HSE06 on r2SCAN geometries predicts that an O atom (bonded to 2 In and 1 Ga; 3.26 Å from the defect) at an O vacancy (charge +2; the missing O was bonded to 2 In, 1 Ga and 1 Zn; nearest metals Ga at 2.0 Å, Zn at 2.0 Å, In at 2.2 Å, In at 2.7 Å and In at 2.8 Å) in low-density a-InGaZnO4 (ρ = 5.53 g/cm³) (remark: such values missed their lab check; a learned potential made the glass) has a ¹⁷O quadrupolar coupling constant C_Q of 5.07 MHz.